## non-crystalline InGaZnO4, Zn atom (bonded to 3 O; 3.16 Å from the defect) at an O vacancy holding one H (charge -1; as H on metal; the missing O was bonded to 3 In and 1 Zn; nearest metals Zn at 1.5 Å, Zn at 1.7 Å, Zn at 1.8 Å, Zn at 2.4 Å and Zn at 3.2 Å)
r2SCAN results
remark: not checked against measurements; a learned potential made the glass; metals trap two of the electrons, and in HSE06 such forms are almost never as stable as charge +1; includes a lasting rearrangement of the glass; without the cell's charged background, about 0.2 eV higher per unit of positive charge; with the core hole its sign may differ
initial-state contribution to the Zn 1s binding energy shift from the average over Zn atoms in the defect-free film: 0.98 eV
initial-state Zn 1s core-level binding energy shift relative to the same atom in the defect-free structure: 0.08 eV